Simulation summary

| formula | symmetry | method | result |
|---|---|---|---|
| orthorhombic LuInO3 (lutetium indium oxide) | Pnma | r2SCAN | conduction-band effective mass 0.35 mₑ |
| monoclinic Ag8TeSe2 | Cm | r2SCAN | D(E_F) 0.080 per eV per atom |